First-principles data

formula	symmetry	case	method	remark	result
gadolinium digermanate	No. 1	germanium-site gallium (site 4 of 4), on 1 of 8 sublattice sites	DFT (r2SCAN)	-	net spin moment of the cell 55 μB; largest spin moment on one atom 6.941 μB
Sr2As	I4/mmm	neutral Sr vacancy (9-fold site), 30-atom cell	hybrid DFT (HSE06)	doubtful	net spin moment of the cell 2 μB